Simulation summary

r²SCAN+U run on Sr6ZrTi3Tc2O18 (space group C2/m) finished: net magnetic moment μ = 0.00 μB per atom
r2SCAN run on YCo2 (space group I4_1/amd) finished: D_calc = 6.58 g/cm3, cohesive energy = 4.58 eV atom⁻¹, electronic density of states at the Fermi level N(EF) = 0.734 per eV per atom
PBEsol+DMFT at 600 K, paramagnetic run on TiTa3N4 (space group Pm-3m) finished: DMFT mass enhancement 1/Z = 1.07, Sommerfeld coefficient γ per formula unit from DMFT = 8.6 mJ/(mol K²), DMFT instantaneous local magnetic moment = 1.46 μB, local magnetic moment at long times in dynamical mean-field theory = 0.11 μB, band gap of the paramagnetic state from DMFT = 0.0 eV
r2SCAN run on CoNi2Cu2 (space group R-3m), elements: Co and Ni finished: formation energy E_f of the most favorable Co–Ni swap defect = 0.06 eV
r²SCAN+rVV10 run on AgInZrTe4 (space group P1) finished: ΔEf = -0.59 eV atom⁻¹
r²SCAN+U run on SrZnNiO3 (space group P2_1/m) finished: site magnetic moment (max.) = 1.61 μB, magnetic polarization J = 0.00 T, energy by which FM order is favored over the best competing order = -10 meV per magnetic atom
r2SCAN run on CeCoB4 (space group Pbam) finished: average volume per atom = 10.0 Å³ per atom
r2SCAN run on TaCoB2 (space group Pnma) finished: D_calc = 11.56 g/cm3, cohesive energy = 6.88 eV atom⁻¹, electronic density of states at the Fermi level N(EF) = 0.327 per eV per atom
r2SCAN run on GeN (space group Pbca) finished: calculated band gap = 1.56 eV
r2SCAN run on PrZn3MnN4 (space group C2/m) finished: ΔEf = -0.47 eV atom⁻¹
r2SCAN run on Y2Zn6Ge3 (space group P-62m) finished: average volume per atom = 17.8 Å³ per atom
r²SCAN+rVV10 run on CaHgSn (space group Pnma) finished: B0 = 51 GPa
r²SCAN+rVV10 run on LaCuSiTe4 (space group P2/c) finished: average volume per atom = 31.2 Å³ per atom
r²SCAN+rVV10 run on Li5AgHg3Sb4 (space group P-4m2) finished: average volume per atom = 22.1 Å³ per atom
r²SCAN+U run on Ba3Ni2O5 (space group P2221) finished: average volume per atom = 17.6 Å³ per atom
r²SCAN+U run on Mg7VO8 (space group R-3m) finished: net magnetic moment μ = 0.00 μB per atom
r²SCAN+U run on Mn5SiO12 (space group Cmmm) finished: ΔEf = -2.01 eV atom⁻¹
r²SCAN+DMFT at 600 K, paramagnetic run on CaCoN (space group P4_2/mmc), double counting: following, bands: r2scan, kelvin: 600 finished: band gap of the paramagnetic state from DMFT = 0.0 eV, maximum persistent local magnetic moment along one axis in the paramagnetic state (DMFT) = 1.30 μB, max. local √⟨m_z²⟩ (DMFT) = 1.76 μB
r²SCAN+rVV10 run on InAlSn3N4 (space group P3m1) finished: D_calc = 6.19 g/cm3, energy relative to competing phases = 233 meV per atom, cohesive energy = 4.18 eV atom⁻¹, electronic density of states at the Fermi level N(EF) = 0.21 per eV per atom
HSE06 run on Sr3IrO5 (space group C2/c) finished: average volume per atom = 14.6 Å³ per atom
r²SCAN+rVV10 run on YInHfTe5 (space group Pnma) finished: D_calc = 6.34 g/cm3, energy relative to competing phases = 56 meV per atom, cohesive energy = 4.24 eV atom⁻¹
r²SCAN+rVV10 run on Ag3Ga2P3 (space group P2) finished: ΔEf = -0.20 eV atom⁻¹
r²SCAN+U run on CaMnO(SeO3) (space group C2) finished: average volume per atom = 14.8 Å³ per atom
r²SCAN+rVV10 run on Mg5CrAs4 (space group P-3m1) finished: ΔEf = -0.64 eV atom⁻¹